First-principles data

r²SCAN+rVV10 run on Cu4Au(10-11) surface (R-3m, No. 166), 9.2 Å thin film (remark: doubtful: it includes the strain energy of another functional's geometry) finished: surface formation energy = 1.49 J m-2; vs experiment: Cu0.8Au0.2 (alloy): mean surface energy 1.16 J/m² (1123 K)
DFT (r2SCAN) run on InNbP2Br2 (Pm), sheet, 2 layers (remark: doubtful) finished: CBM depth below vacuum = 5.62 eV
r²SCAN+SOC run on Ta3Hf2C5 (R-3m, No. 166), N_{C} center (site 2 of 3), 20% N doping finished: near-Fermi-level density of states (DOS, window half-width ≈ 0.4 eV) = 0.258 states/eV per atom
DFT-PBE run on Sn2Ge5Si (P3m1, No. 156), neutral V_{Ge} center (site 1 of 5), -2.4% biaxial (0001) strain, 32-atom supercell, elemental reference states (remark: doubtful: it includes the strain energy of another functional's geometry) finished: defect formation enthalpy ΔH_f = -0.19 eV
WC run on YLa2Se3 (Immm, No. 71) (remark: doubtful: it includes the strain energy of another functional's geometry) finished: LaSe–YSe mixing energy (Fm-3m endmembers as reference) = 10.07 meV atom⁻¹
AM05 run on Al3GaAs2Sb2 (Pm) finished: formation energy per atom = -0.22 eV atom⁻¹
rSCAN run on WGeSi (Cmcm, No. 63) (remark: doubtful) finished: near-Fermi-level density of states (DOS, window half-width ≈ 0.2 eV) = 0.104 states/eV per atom
DFT (LDA) run on Si5C3Ge2 (Cm) finished: near-Fermi-level density of states (DOS, window half-width ≈ 0.4 eV) = 0.109 states/eV per atom
DFT (r2SCAN) run on MgAs2O6(100) surface (P42/mnm, No. 136), 6.7 Å thin film finished: CBM depth below vacuum = 6.09 eV
MACE-MPA-0+D3(BJ) (machine-learned potential) run on AuAsO4 (C2/c, No. 15) finished: formation energy per atom = -0.86 eV atom⁻¹
DFT-PBE run on Si2CGe (P3m1), (11-20) surface, 6.8 Å film (remark: doubtful: the gap is so narrow that the bands may be crossed or inverted) finished: calculated minimum vertical band gap = 0.527 eV
DFT-PBE run on InScN2(110) surface (P4/mmm, No. 123), 4.6 Å thin film finished: IP = 3.75 eV